First-principles data

- ordered Ba₀.₅Ca₀.₅Te [R3̄m]: r2SCAN+rVV10 shifted to the HSE06 gap calculated absorption onset relative to the band gap 0.79 eV, direct absorption edge (α = 10 μm⁻¹) 3.09 eV, linear absorption coefficient (direct transitions, 589 nm) 0.00 per μm, limiting efficiency of a 0.5-micrometre-thick solar cell based on the direct absorption spectrum 3.6 %